Computed values

Compound	Space group	Case	Functional	Computed bandgap energy [eV]
trigonal Cd2HgS2Se	P3m1	+1.5% shear strain between [0001] and [11-20]	r²SCAN	0.43
tetragonal In4N5Y	I4/m	+1.5% biaxial strain in the (001) plane	RPBE	0.38
WMoO6	Pmn21	+1% biaxial strain in the (010) plane	DFT-LDA	1.40
hexagonal ordered CdCl1.5Br0.5	P-6m2	-	r²SCAN	1.62